First-principles data

Calculations on Pd3Cu2AuIn6 in R-3 with MACE-MPA-0 (machine-learned potential) yield a compression modulus of 70 GPa.